Ir (Fm-3m), free-standing 1.23 nm diameter [100] nanowire, 32 atoms per repeat
functional: r2SCAN
fractional coordination loss 1 − ⟨Z⟩/Z_bulk of the ideal cut (neighbors within 3.27 Å): 22 %
fraction of undercoordinated atoms in the ideal bulk-cut structure: 62 %

In-doped wurtzite Al0.67Sc0.33N with In on 16.7% of cation sites, fully relaxed, single Al24Sc16In8N48 SQS
functional: LDA
remark: the same calculation in r2SCAN+rVV10 missed its lab check
thickness-mode electromechanical coupling coefficient kt²: 20.3 %

surface reaction cyclo[CCHCH(O)CHCHCH](ads) → cyclo[CCCH(O)CHCHCH](ads) + H(ads) on Mo(110)
functional: harmonic transition-state theory on rev-vdW-DF2
remark: this method missed its lab check on barriers
base-10 logarithm of the forward reaction rate constant in s⁻¹ at 200 °C: 2.7
base-10 logarithm of the forward reaction rate constant in s⁻¹ at 300 °C: 4.6
base-10 logarithm of the forward reaction rate constant in s⁻¹ at 400 °C: 5.9
log10 of the backward rate constant in site⁻¹ s⁻¹ at 300 °C and unit coverages: 2.9

α-cristobalite SiO2(101) with 4.9 NH2 per nm², N atom (in C9H24HfN3; bonded to 2 C and Hf; one of 2 alike) of the adsorbed product of the step N-H* + Hf(NEtMe)4 → N-Hf(NEtMe)3* + HNEtMe, coverage 0.61 per nm²
functional: r²SCAN+rVV10
remark: one of several forms of this termination; the surface is metastable, as it has a lower form; the product may have lower forms
length of the shortest nitrogen–carbon bond: 1.44 Å
longest N-C bond distance: 1.45 Å
N–Hf bond length: 2.04 Å
z coordinate relative to the highest non-hydrogen atom of the slab without adsorbate: 3.0 Å

a regular O atom near the interface of amorphous HfO2 on amorphous In3GaZn2O8, 0.4 Å into the amorphous HfO2 from interface 1, total charge +1, reaction: O-H → H on another O, sought towards the channel's middle
functional: HISS + transition-state theory with a kT/h prefactor
remark: one path at one site in one model; not checked against measurements
log10 of the backward rate constant in s⁻¹, including ZPE correction, at 125 °C: 8.3
log10 of the backward rate constant in s⁻¹, including ZPE correction, at 400 °C: 10.4

β-Si3N4(0001) with OH and NH coverages of 6.0 and 6.0 nm⁻², etch step (*N)SiF3 + HF(g) + H2O(g) → *NH + H2O(g) + SiF4(g) (HF breaking the last Si-N back bond, with H2O as the proton's relay; once the site has reacted with 2 HF), 1.50 nm² supercell
functional: transition-state theory on rev-vdW-DF2//r²SCAN+rVV10
remark: r2SCAN+rVV10 missed its lab check on barriers; the surface is metastable, as it has a lower form
log10 of the rate constant in s⁻¹ for reaction from the adsorbed state at 25 °C: -5.7
log10 of the rate constant in s⁻¹ for reaction from the adsorbed state at 250 °C: 1.6
log10 of the rate constant in s⁻¹ for reaction from the adsorbed state at 600 °C: 5.6

gaseous MgBr(NH2), name: amidobromomagnesium
functional: CCSD(T)//ωB97X-D3(BJ)
remark: not checked against measurements
vertical ionization potential: 9.21 eV
adiabatic ionisation potential (AIP): 8.93 eV
electron affinity at the fixed neutral geometry: 0.23 eV
adiabatic EA: 0.70 eV
vertical electron detachment energy of the anion: 1.41 eV

hydrogen interstitial (H_i) in a-In-Ga-Zn-O with In:Ga:Zn = 4:1:1, 174-atom model no. 4, EF = E_CBM, chemical potential from ½H2
functional: HSE06
remark: a learned potential made the glass; the activation energy is too high, to judge by measurements
E_f + Em (lowest formation energy, long-range migration barrier), q = +1: -0.10 eV

slab model of the orthorhombic Pca21 HfO2 (011) surface (free-standing, 8 cation layers), polarization along c, 1 F⁻ adsorbed on the positive surface and 1 H⁺ on the negative surface per 37 Å² cell
functional: r²SCAN+rVV10
remark: not checked against measurements
surface energy per unit area (mean of both faces, relative to the crystal and free HF at 0 K): 1.35 J/m²
energy with respect to the bulk monoclinic (P21/c) phase and isolated HF at 0 K: 435.9 meV per cation
bulk energy difference ΔE, parent phase minus monoclinic (P21/c) phase: 44.8 meV per cation

amorphous Ga2O3, reaction Ga-O + H2O → Ga-OH + H-O of one molecule with one Ga-O bond, at one 1.84 Å bond picked as typical, with the attacked Ga bonded to 4 O, and the leaving O to 3 Ga at angles of 114° and 114° to the bond
functional: rev-vdW-DF2 on r²SCAN+rVV10 geometries
remark: barely checked against measurements; a learned potential made the glass; other bonds change too; probably about 0.2 eV too low, to judge by coupled cluster on molecules; the search is unsure in glasses with a metal; the attacked bond doesn't fully break
energy of the transition state with respect to the separated reactants (free molecule and glass): 2.02 eV
activation barrier ΔE‡ referenced to the molecule's most stable precursor state at the bond: 1.44 eV

gaseous N,N'-dimethyl-2,4-pentanediimine (enamine) (Hnacnac), C atom (bonded to 3 H and N; C-N 1.45 Å), single molecule in vacuum
functional: r²SCAN ΔSCF on r²SCAN+rVV10 geometries
C 1s ionization potential (IP, relative to vacuum, aligned to one experimental line): 290.64 eV
ΔBE(C 1s) vs. gas-phase CH4 (reference C bonded to 4 H): -0.20 eV
initial-state part of BE(C 1s) − BE(1s of C bonded to 4 H in CH4 gas): 0.66 eV
final-state contribution to the C 1s core-level shift relative to C bonded to 4 H in gas-phase CH4: -0.86 eV

cubic cobalt disilicide (CoSi2) (Fm-3m), free-standing [100] NW (diameter 0.42 nm), 6 atoms per unit cell, composition Co2Si4
functional: r2SCAN
remark: not checked against measurements; magnetic here, unlike the bulk, perhaps spuriously
energy per atom relative to the bulk crystal at 0 K: 1.703 eV/atom
excess energy per unit nominal surface area at 0 K: 2.31 J/m²

aqueous cleavage of the Si-O bond of Si(OH)3-OAl(OH)3⁻ (a cluster model of a silicate of Al) by HF2⁻, plus 3 explicit H2O, etchant conc. 1 M, proceeding associatively
functional: ωB97M-V/SMD//B3LYP-D4
remark: this method missed its lab check; continuum solvation is poor at so high a charge; includes the metal's uptake of water; the metal may hold too few waters; forms with a further bridge, which can be much lower, were left out
Gibbs free energy of the product complex relative to the separated reactants at 25 °C: 18.7 kJ/mol

Br on Te's site in free-standing monolayer 2H-MoTe2
functional: HSE06
remark: not checked against measurements
E_f (q = 0) vs. solid Br and solid Te: 0.69 eV

isolated neutral He–Mn atom pair, pair energy minus the sum of the isolated-atom energies, lowest state found
functional: scalar-relativistic ωB97M-V
remark: not checked against measurements
V(r = 3.25 Å): 0.032 eV

clean W(110), reaction Mo(cht)(CO)3 → Mo(cht)(CO)2* + CO* (Mo(cht)(CO)3 = tricarbonyl(cycloheptatriene)molybdenum), 1.13 nm² surface unit cell
functional: r²SCAN+rVV10
remark: this method missed its lab check on barriers; the adsorbed molecule has a nearly broken bond
Ea from the adsorbed state: 0.50 eV